Q: What does GFN1-xTB (tight binding) give for Co2PtNiSi4 (space group Pm) (sheared by +2.25% between the [100] and [010] axes) (remark: doubtful: it relaxed to a cell whose proportions differ from the given one's by over 8%)?
A: The strain energy per atom is 1.123 meV per atom and the shearing stress is 1.173 GPa.

Q: What does optB88-vdW give for ScInN2 (space group P4/mmm) (-1.5% uniaxial strain along [001])?
A: The strain energy per atom is 1.962 meV per atom and the uniaxial stress σ (positive in tension) is -3.480 GPa.

Task: estimate the PBE result for ordered Ge0.5Si0.5O2 (space group P21) (ε_[100] = +2%, uniaxial).
Answer: strain energy per atom 0.827 meV per atom and uniaxial stress σ (positive in tension) 1.093 GPa

Task: estimate the PET-OMat-S+D3(BJ) (machine-learned potential) result for GaAlN2 (space group P3m1) (+1.5% uniaxial strain along [1-100]).
Answer: strain energy per atom 2.408 meV per atom and uniaxial stress σ (positive in tension) 4.690 GPa

Q: What does PBE give for ordered Sn0.5Ge0.5 (space group P63mc) (ε_[11-20] = -1.6%, uniaxial)?
A: The strain energy per atom is 1.815 meV per atom and the uniaxial stress σ (positive in tension) is -1.208 GPa.

Q: What does PBEsol give for In2AlAs3 (space group P3m1) (ε_[1-100] = -2%, uniaxial)?
A: The strain energy per atom is 2.838 meV per atom and the uniaxial stress σ (positive in tension) is -1.628 GPa.

Task: estimate the PET-OMAD-S (machine-learned potential) result for rock-salt scandium monosulfide ((110)-plane biaxial strain: +1.5%, cell clamped out of plane).
Answer: strain energy per atom 5.662 meV per atom and average in-plane normal stress (+ tensile, − compressive) 3.442 GPa

Q: What does PET-OMAD-S+D3(BJ) (machine-learned potential) give for Sb2SeTe2 (space group C2/m) ((001) biaxial strain, ε = +1.5%)?
A: The strain energy per atom is 1.461 meV per atom and the average in-plane normal stress (+ tensile, − compressive) is 0.501 GPa.

Q: What does PBEsol give for cubic indium(III) phosphide (space group F-43m) (ε_[001] = +1.6%, uniaxial)?
A: The strain energy per atom is 1.174 meV per atom and the uniaxial stress σ (positive in tension) is 0.943 GPa.

Q: What does r2SCAN give for Cd2Al3GaS8 (space group C2) ((010)-plane biaxial strain: +4.5%, cell clamped out of plane)?
A: The strain energy per atom is 23.94 meV per atom and the average in-plane normal stress (+ tensile, − compressive) is 3.623 GPa.

Q: What does PET-MAD-S 1.6+D3(BJ) (machine-learned potential) give for Ta3NbAs3P (space group C2) ((001) biaxial strain, ε = +0.8%)?
A: The strain energy per atom is 2.493 meV per atom and the average in-plane normal stress (+ tensile, − compressive) is 2.972 GPa.

Task: estimate the PET-OMat-S (machine-learned potential) result for M'-YTaO4 (space group P2/c) (-1.2% biaxial strain in the (001) plane).
Answer: strain energy per atom 2.612 meV per atom and average in-plane normal stress (+ tensile, − compressive) -2.870 GPa

Task: estimate the GFN1-xTB (tight binding) result for 4H-SiC (space group P63mc) (-2.4% uniaxial strain along [0001]).
Answer: strain energy per atom 8.958 meV per atom and uniaxial stress σ (positive in tension) -10.63 GPa

Q: What does PET-MAD-S 1.6+D3(BJ) (machine-learned potential) give for GaScAl2O6 (space group R3) ((0001) biaxial strain, ε = -2.25%)?
A: The strain energy per atom is 15.52 meV per atom and the average in-plane normal stress (+ tensile, − compressive) is -11.99 GPa.

Task: estimate the PET-OMAD-S (machine-learned potential) result for Ba2ZrTiO6 (space group P4mm) ((110) biaxial strain, ε = +1.5%).
Answer: strain energy per atom 5.705 meV per atom and average in-plane normal stress (+ tensile, − compressive) 4.139 GPa

Task: estimate the MACE-MPA-0 (machine-learned potential) result for CuAu-ordered GaP0.5As0.5 ((001) biaxial strain, ε = +1.6%).
Answer: strain energy per atom 4.113 meV per atom and average in-plane normal stress (+ tensile, − compressive) 1.804 GPa